DFT results

a two-atom system of uncharged Sc and Cs in free space (for the lowest-energy unrestricted determinant found) was studied in scalar-relativistic r2SCAN, where its 2M_S at R = 1.3 Å equals 4, its 2M_S at R = 1.4 Å equals 4, its 2M_S at R = 1.6 Å equals 2, its 2M_S at R = 1.8 Å equals 2, its 2M_S at R = 2 Å equals 2 and its 2M_S at R = 2.2 Å equals 2.
Within scalar-relativistic Hartree-Fock, a two-atom system of uncharged C and In in free space (for the lowest-energy unrestricted determinant found) (remark: unlike r2SCAN's) is found to have a 2M_S at R = 1.6 Å of 3.
Within scalar-relativistic r2SCAN, a two-atom system of uncharged Ag and Cd in free space (for the lowest-energy unrestricted determinant found) is found to have a 2M_S at R = 2.4 Å of 1 and a 2M_S at R = 2.6 Å of 1.
Within scalar-relativistic CCSD(T), a two-atom system of uncharged Cl and Cs in free space (for the lowest-energy unrestricted determinant found) (remark: unlike r2SCAN's) is found to have a 2M_S at R = 1.3 Å of 0.00.
Within scalar-relativistic Hartree-Fock, a two-atom system of uncharged Ca and Co in free space (for the lowest-energy unrestricted determinant found) (remark: unlike r2SCAN's) is found to have a 2M_S at R = 0.35 Å of 3, a 2M_S at R = 1.6 Å of 3, a 2M_S at R = 1.8 Å of 3 and a 2M_S at R = 2 Å of 3.
a two-atom system of uncharged V and Cs in free space (for the lowest-energy unrestricted determinant found) was studied in scalar-relativistic Hartree-Fock (remark: unlike r2SCAN's), where its 2M_S at R = 2 Å equals 4, its 2M_S at R = 2.2 Å equals 4, its 2M_S at R = 2.4 Å equals 4, its 2M_S at R = 2.6 Å equals 4 and its 2M_S at R = 2.8 Å equals 4.
a two-atom system of uncharged Ag and Ir in free space (for the lowest-energy unrestricted determinant found) was studied in scalar-relativistic r2SCAN (remark: spin-contaminated, so the true ground state's may differ), where its 2M_S at R = 0.45 Å equals 2, its 2M_S at R = 0.5 Å equals 0.00, its 2M_S at R = 0.6 Å equals 0.00 and its 2M_S at R = 0.7 Å equals 0.00.
a two-atom system of uncharged Al and Ru in free space (for the lowest-energy unrestricted determinant found) was studied in scalar-relativistic PBE0 (remark: unlike r2SCAN's), where its 2M_S at R = 2 Å equals 3.
a two-atom system of uncharged Tc and Hg in free space (for the lowest-energy unrestricted determinant found) was studied in scalar-relativistic MP2 (remark: unlike r2SCAN's), where its 2M_S at R = 1.5 Å equals 1, its 2M_S at R = 1.6 Å equals 1 and its 2M_S at R = 2 Å equals 3.
Within scalar-relativistic MP2, a two-atom system of uncharged I and Os in free space (for the lowest-energy unrestricted determinant found) (remark: unlike r2SCAN's) is found to have a 2M_S at R = 1.2 Å of 1 and a 2M_S at R = 1.6 Å of 1.
a two-atom system of uncharged Mg and Ge in free space (for the lowest-energy unrestricted determinant found) was studied in scalar-relativistic CCSD(T) (remark: unlike r2SCAN's), where its 2M_S at R = 0.9 Å equals 0.00.
a two-atom system of uncharged Rh and Tl in free space (for the lowest-energy unrestricted determinant found) was studied in scalar-relativistic PBE0 (remark: unlike r2SCAN's), where its 2M_S at R = 1 Å equals 0.00.
Within scalar-relativistic r2SCAN, a two-atom system of uncharged Se and Zr in free space (for the lowest-energy unrestricted determinant found) is found to have a 2M_S at R = 0.7 Å of 0.00, a 2M_S at R = 0.8 Å of 0.00, a 2M_S at R = 0.9 Å of 0.00, a 2M_S at R = 1 Å of 0.00, a 2M_S at R = 1.1 Å of 2 and a 2M_S at R = 1.2 Å of 4.
an isolated pair of neutral O and Os atoms (lowest electronic state found, spin-unrestricted) was studied in scalar-relativistic r2SCAN, where its 2M_S at R = 1.1 Å equals 0.00, its 2M_S at R = 1.2 Å equals 0.00, its 2M_S at R = 1.3 Å equals 0.00, its 2M_S at R = 1.4 Å equals 0.00 and its 2M_S at R = 1.5 Å equals 0.00.
Within scalar-relativistic CCSD(T), a two-atom system of uncharged Ru and Pt in free space (for the lowest-energy unrestricted determinant found) (remark: unlike r2SCAN's) is found to have a 2M_S at R = 1.4 Å of 0.00 and a 2M_S at R = 1.8 Å of 2.
Within scalar-relativistic PBE0, a two-atom system of uncharged Mn and Ge in free space (for the lowest-energy unrestricted determinant found) (remark: unlike r2SCAN's) is found to have a 2M_S at R = 1.3 Å of 5 and a 2M_S at R = 1.4 Å of 3.
a two-atom system of uncharged Cl and Pb in free space (for the lowest-energy unrestricted determinant found) was studied in scalar-relativistic r2SCAN, where its 2M_S at R = 0.7 Å equals 1, its 2M_S at R = 0.8 Å equals 1, its 2M_S at R = 0.9 Å equals 1, its 2M_S at R = 1 Å equals 1, its 2M_S at R = 1.1 Å equals 1 and its 2M_S at R = 1.2 Å equals 1.
Within scalar-relativistic r2SCAN, a two-atom system of uncharged Cr and Ga in free space (for the lowest-energy unrestricted determinant found) (remark: spin-contaminated, so the true ground state's may differ) is found to have a 2M_S at R = 2.2 Å of 5.
a two-atom system of uncharged Xe and La in free space (for the lowest-energy unrestricted determinant found) was studied in scalar-relativistic r2SCAN, where its 2M_S at R = 1.6 Å equals 3, its 2M_S at R = 1.8 Å equals 1, its 2M_S at R = 2 Å equals 1, its 2M_S at R = 2.2 Å equals 1, its 2M_S at R = 3 Å equals 3 and its 2M_S at R = 3.25 Å equals 3.
a two-atom system of uncharged Ta and W in free space (for the lowest-energy unrestricted determinant found) was studied in scalar-relativistic LDA (remark: unlike r2SCAN's), where its 2M_S at R = 0.45 Å equals 3 and its 2M_S at R = 0.5 Å equals 3.
Within scalar-relativistic Hartree-Fock, a two-atom system of uncharged Be and Mo in free space (for the lowest-energy unrestricted determinant found) (remark: unlike r2SCAN's) is found to have a 2M_S at R = 1.4 Å of 4, a 2M_S at R = 1.5 Å of 4 and a 2M_S at R = 1.8 Å of 6.
a two-atom system of uncharged Mg and Mn in free space (for the lowest-energy unrestricted determinant found) was studied in scalar-relativistic MP2 (remark: less sure, as one determinant describes the pair poorly; unlike r2SCAN's), where its 2M_S at R = 1.2 Å equals 1, its 2M_S at R = 1.3 Å equals 1, its 2M_S at R = 1.4 Å equals 5, its 2M_S at R = 1.6 Å equals 5 and its 2M_S at R = 2.2 Å equals 7.
a two-atom system of uncharged Be and Fe in free space (for the lowest-energy unrestricted determinant found) was studied in scalar-relativistic ωB97M-V (remark: unlike r2SCAN's), where its 2M_S at R = 1.6 Å equals 4.
an isolated pair of neutral N and Ne atoms (lowest electronic state found, spin-unrestricted) was studied in scalar-relativistic Hartree-Fock (remark: unlike r2SCAN's), where its 2M_S at R = 0.7 Å equals 3.
Within scalar-relativistic r2SCAN, a two-atom system of uncharged Cr and Nb in free space (for the lowest-energy unrestricted determinant found) is found to have a 2M_S at R = 0.6 Å of 1, a 2M_S at R = 0.7 Å of 1, a 2M_S at R = 0.8 Å of 1, a 2M_S at R = 0.9 Å of 1, a 2M_S at R = 1 Å of 1 and a 2M_S at R = 1.1 Å of 1.
a two-atom system of uncharged Ti and Mn in free space (for the lowest-energy unrestricted determinant found) was studied in scalar-relativistic r2SCAN, where its 2M_S at R = 0.2 Å equals 3, its 2M_S at R = 0.25 Å equals 1, its 2M_S at R = 0.3 Å equals 1, its 2M_S at R = 0.35 Å equals 1, its 2M_S at R = 0.4 Å equals 3 and its 2M_S at R = 0.45 Å equals 3.
an isolated pair of neutral B and F atoms (lowest electronic state found, spin-unrestricted) was studied in scalar-relativistic r2SCAN (remark: spin-contaminated, so the true ground state's may differ), where its 2M_S at R = 0.4 Å equals 0.00.
a two-atom system of uncharged Ag and Sb in free space (for the lowest-energy unrestricted determinant found) was studied in scalar-relativistic r2SCAN, where its 2M_S at R = 0.9 Å equals 0.00, its 2M_S at R = 1 Å equals 0.00, its 2M_S at R = 1.1 Å equals 0.00, its 2M_S at R = 1.2 Å equals 2, its 2M_S at R = 1.3 Å equals 2 and its 2M_S at R = 1.4 Å equals 2.
Within scalar-relativistic CCSD(T), a two-atom system of uncharged H and La in free space (for the lowest-energy unrestricted determinant found) (remark: less sure, as one determinant describes the pair poorly; unlike r2SCAN's) is found to have a 2M_S at R = 0.125 Å of 0.00.
an isolated pair of neutral Sb and Te atoms (lowest electronic state found, spin-unrestricted) was studied in scalar-relativistic r2SCAN, where its 2M_S at R = 1.4 Å equals 1, its 2M_S at R = 1.5 Å equals 1, its 2M_S at R = 1.6 Å equals 1, its 2M_S at R = 1.8 Å equals 1, its 2M_S at R = 2 Å equals 1 and its 2M_S at R = 2.2 Å equals 1.
Within scalar-relativistic r2SCAN, an isolated pair of neutral Sn and Pt atoms (lowest electronic state found, spin-unrestricted) is found to have a 2M_S at R = 0.4 Å of 0.00, a 2M_S at R = 0.45 Å of 0.00, a 2M_S at R = 0.5 Å of 2, a 2M_S at R = 0.7 Å of 2, a 2M_S at R = 0.8 Å of 2 and a 2M_S at R = 0.9 Å of 2.
a two-atom system of uncharged O and Ar in free space (for the lowest-energy unrestricted determinant found) was studied in scalar-relativistic ωB97M-V (remark: unlike r2SCAN's), where its 2M_S at R = 0.15 Å equals 0.00, its 2M_S at R = 0.2 Å equals 0.00, its 2M_S at R = 0.25 Å equals 0.00, its 2M_S at R = 0.3 Å equals 0.00 and its 2M_S at R = 0.35 Å equals 0.00.